Calculated properties

| Compound | Symmetry | Functional | Mixing energy relative to Cd3S2Se and Cd3Te2Se in the Cm structure [meV/atom] |
|---|---|---|---|
| Cd6S3Se2Te | Cm | r2SCAN meta-GGA | 10.74 |